First-principles data

compound, space group, case, functional, remark, result
beta-silicon nitride, P63/m, "Al-on-Si substitution adjacent to a C-on-Si substitution, total magnetization (μB): 0 for q = -1, 1 for q = -2", DD-r2SCAN, the pair isn't bound at some charges, charge-state transition level (-/2-) referenced to the VBM 4.90 eV; charge-state transition level (-/2-) under the CBM 2.05 eV
amorphous hydrogenated silicon carbide (a-SiC:H) containing 42 at.% hydrogen (Si40C44H60 model), -, "reaction Si-C + HCl → Si-Cl + H-C of one molecule with one Si-C bond, bond with the minimum transition-state energy among those sampled", rev-vdW-DF2 on r2SCAN+rVV10 geometries, "barely checked against measurements; the glass is a bond-switching model; probably about 0.2 eV too low, to judge by coupled cluster on molecules; the molecule may have easier ways to react", E_TS − E(lowest state of the molecule beside the bond) 0.63 eV
H interstitial close to the Ge(001)/Al2O3 interface, -, "0.0 Å inside a-Al2O3, from interface 2, the lower Ge(001)/a-Al2O3 interface, bonded to 1 O in the +1 charge state and to 1 Ge in the -1 state", r2SCAN meta-GGA, one site in one model; shallow levels aren't counted, equilibrium charge state for any Fermi level position in the Ge gap 1 e
"bare NiSi(010), in the setting Pnma, whose b is the shortest axis", -, "surface Ni atom (bonded to 4 Si, and to 2 C of the adsorbate; 0.1 Å above the adsorbate-free surface's top heavy atom) beside intact adsorbed Ru(EtCp)2, coverage 0.44 per nm²", RPBE ΔSCF on r2SCAN+rVV10 geometries, "its lab check passed, but had no case like this; the thin slab distorts; the surface is metastable, as it has a lower form; partly dissociated, with a bond stretched by over 18%", nickel 2p3/2 core-electron binding energy shift (ΔCEBE) from the same level in the substrate -0.73 eV
amorphous In-Zn-O with In:Zn = 2:1, -, "In atom (bonded to 5 O; to 6 O without the defect; 3.03 Å from the defect) at an O vacancy holding two H (charge 0; as two H on metals; the missing O was bonded to 4 In; nearest metals In at 1.7 Å, In at 2.4 Å, In at 2.4 Å, In at 2.8 Å and Zn at 3.7 Å)", r2SCAN meta-GGA, not checked against measurements; a learned potential made the glass; includes a lasting rearrangement of the glass; with the core hole its sign may differ, "ΔE_B(In 1s, initial state) with respect to the pristine-film In average 0.17 eV; In 1s binding energy shift without final-state effects, relative to the same atom in the absence of the defect 0.38 eV"
SiH2Cl2(ads) → SiH2Cl(ads) + Cl(ads) over Si-precovered (14.4 per nm²) Ru/Si-terminated RuSi(110) of the CsCl type, -, in-plane cell area 0.97 nm², harmonic transition-state theory on RPBE//rev-vdW-DF2, "the reactant is unbound in this method, so this means little", "log10(k_1/s⁻¹), forward step, T = 200 °C -1.1; log10(k_1/s⁻¹), forward step, T = 300 °C 1.2; log10(k_1/s⁻¹), forward step, T = 400 °C 2.8"
bixbyite In2O3, Ia-3, "Ga on In's site, in its lowest form at each charge", HSE06 hybrid DFT, the supercell may bias an open shell's anisotropy; not checked against measurements, "defect level E(+1/0) − E_v, hydrostatic strain with ΔV/V₀ = -1.5% 0.200 eV; defect level E(+1/0) − E_v, hydrostatic strain with ΔV/V₀ = +1.5% 0.264 eV; charge transition level ε(+1/0) relative to the VBM at -2% biaxial strain in the (001) plane, most favorable defect orientation 0.269 eV; charge transition level ε(+1/0) relative to the VBM at +2% biaxial strain in the (001) plane, most favorable defect orientation 0.325 eV; ε(+1/0) − E_VBM for the lowest-energy orientation under [110] uniaxial stress at -1% strain 0.233 eV; ε(+1/0) − E_VBM for the lowest-energy orientation under [110] uniaxial stress at +1% strain 0.243 eV"
"O3 adsorbed on fluorinated monoclinic ZrO2(001), with 7.5 bridging F per nm²", -, "coverage 0.93 per nm², intact", r2SCAN+rVV10, -, "surface deformation energy 0.08 eV; E(adsorbate in adsorbed geometry) − E(relaxed free adsorbate) 0.01 eV; adsorbate-slab interaction energy, excluding deformation energies -0.83 eV; non-local dispersion part of the adsorption energy -0.21 eV; change in vibrational zero-point energy (ZPE) due to adsorption 0.05 eV; harmonic wavenumber of the highest-frequency adsorbate mode 1221 cm-1"
amorphous Ga-Zn oxide (Ga:Zn = 1:5), -, "O atom (neighbours Ga at 1.83 Å (which has 4 O), Zn at 2.04 Å (4 O), Zn at 2.08 Å (4 O), Zn at 2.23 Å (5 O); 3.88 Å from the defect) at an O vacancy (charge +2; the missing O was bonded to 4 Zn; nearest metals Zn at 1.6 Å, Zn at 1.9 Å, Zn at 2.2 Å, Zn at 2.5 Å and Zn at 3.1 Å)", LAK with a full core hole on r2SCAN geometries, such values missed their lab check; a learned potential made the glass; includes a lasting rearrangement of the glass, shift in the O K-edge absorption threshold with respect to the same atom without the defect -0.59 eV; O K-edge XAS spectral centroid relative to that of the same atom in the absence of the defect -0.12 eV
GeS2 with an amorphous structure, -, "one CO molecule, at one cell's bottleneck, in a ring of 8 Ge and 8 S atoms, centred 2.48 Å from the nearest atom of the undisturbed glass, closest contact O to S 2.95 Å, at the transition state", r2SCAN+rVV10, a learned potential made the glass, atoms-in-molecules (AIM) net molecular charge -0.05 e; intramolecular bond length 1.138 Å; largest single-atom displacement of the glass network 0.66 Å; E_strain (glass) 0.38 eV
Os, P63/mmc, Re on Os's site, optB86b-vdW on r2SCAN geometries, not checked against measurements, Re defect formation energy (reference: elemental bulk Re) -0.35 eV
surface reaction N(CH3)2(a) → CH3NCH2(a) + H(a) on the Si termination of NbSi2(10-12) in the presence of 13.7 preadsorbed Si atoms per nm², -, in-plane cell area 1.53 nm², rev-vdW-DF2, the layer has a lower arrangement that the search missed; the surface itself rearranges, "length of the breaking C-H bond in the transition state 1.76 Å; magnitude of the imaginary vibrational wavenumber at the saddle point, slab kept rigid 579 cm-1; q_ads(TS), net Bader charge -0.79 e; ΔZPE‡ (forward) -0.15 eV"
amorphous In-Zn-O with In:Zn = 5:1, -, "O atom (neighbours In at 2.08 Å (which has 6 O), In at 2.09 Å (5 O), In at 2.17 Å (5 O); 2.35 Å from the defect) at interstitial H (charge -1; as H on metal; nearest metals Zn at 1.7 Å, In at 1.9 Å, In at 2.3 Å, In at 3.1 Å and In at 3.4 Å)", LAK ΔSCF on r2SCAN geometries, "not checked against measurements; a learned potential made the glass; usually not the lowest form at this charge; without the cell's charged background, about 0.2 eV higher per unit of positive charge", O 1s core-level binding energy shift relative to the O average in the defect-free film -0.48 eV
monocation [La(C2H4NO2)(OH)(H2O)7]⁺ in water solution, -, "tricapped trigonal prismatic, singlet, ligand bound by 1 carboxyl O; ligand, in any protonation state: glycinate", ωB97M-V/SMD//B3LYP-D4 with no outer waters, -, Wiberg bond order of the La–O(carboxyl) bond 0.32; La–OH Wiberg bond index 0.35; La–O_w Wiberg bond index (min) 0.18; highest Wiberg bond index (WBI) between La and a coordinated water molecule 0.28
zincblende zinc selenide, F-43m, "Cl-on-Se substitution adjacent to an In-on-Zn substitution, charge 0, Cs symmetry, local vibrational mode: the only one", r2SCAN meta-GGA, the structure may be metastable in r2SCAN, fraction of the mode's kinetic energy localized on the defect's Cl atom 0.66; fraction of the mode's kinetic energy on a Zn atom 2.37 Å from the defect's Cl atom (larger fraction of 2 such atoms) 0.07; fraction of the mode's kinetic energy on a Zn atom 2.37 Å from the defect's Cl atom (smaller fraction of 2 such atoms) 0.07; vibration angle of the defect's Cl atom from a ⟨110⟩ direction 0 degrees
α-cristobalite SiO2(101) with a single-silanol density of 4.9 nm⁻², -, "band of the O-H stretch of hydrogen-bonded OH bonded to Si (one mode per cell) at the reacting site after the step O-Ru(C5H5)* + H2O + H2O → O-Ru(OH)* + CpH + H2O (earlier: RuCp2 binds at O-H and loses Cp as CpH), in-plane cell area of 1.6 nm²", r2SCAN+rVV10, such values missed their lab check in r2SCAN+rVV10; the product may have lower forms, harmonic wavenumber 3307 cm-1; harmonic frequency with H replaced by D 2414 cm-1